Simulation summary

Task: estimate the PBEsol on HSE06 geometries result for an In$_\text{Si}$-Ni$_\text{i}$ pair in diamond cubic Si in #227 (charge 0, spin 1/2, about Cs symmetry, nucleus: Si with 3 Si at 2.33 to 2.35 Å, 1 Ni at 2.35 Å and 1 In at 2.68 Å, 2.35 Å from the atom with the most spin, mean of 2 alike) (remark: the isotropic part lacks core polarization).
Answer: isotropic ²⁹Si hyperfine coupling a -8.45 MHz and axial ²⁹Si hyperfine coupling b (A∥ = a + 2b) -10.7 MHz

Task: estimate the hybrid DFT (HSE06) result for the point defect Au$_\text{i}$ in 4H-SiC in #186 (4H polytype, charge 0, spin 1/2, about C1 symmetry, nucleus: Si with 4 C at 1.81 to 1.90 Å, 2.69 Å from the atom with the most spin) (remark: this charge is never the stable one; the isotropic part lacks core polarization).
Answer: isotropic ²⁹Si hyperfine coupling a -20.8 MHz and axial ²⁹Si hyperfine coupling b (A∥ = a + 2b) -0.74 MHz

Q: What does hybrid DFT (HSE06) give for a C$_\text{O}$-S$_\text{O}$ pair in alpha-quartz SiO$_2$ (charge +1, spin 1/2, about C1 symmetry, nucleus: Si with 3 O at 1.58 to 1.60 Å and 1 S at 2.27 Å, 3.61 Å from the atom with the most spin) (remark: the isotropic part lacks core polarization)?
A: The isotropic ²⁹Si hyperfine coupling a is -73.2 MHz and the axial ²⁹Si hyperfine coupling b (A∥ = a + 2b) is -5.81 MHz.

Task: estimate the r2SCAN on HSE06 geometries result for the point defect Ni$_\text{Si}$ in zinc blende Si$_{0.5}$Ge$_{0.5}$ (an ordered alloy, charge -2, spin 1, about C3v symmetry, nucleus: Si with 4 Ge at 2.40 Å, 7.84 Å from the atom with the most spin, mean of 6 alike) (remark: the isotropic part lacks core polarization).
Answer: isotropic ²⁹Si hyperfine coupling a -5.19 MHz and axial ²⁹Si hyperfine coupling b (A∥ = a + 2b) -0.73 MHz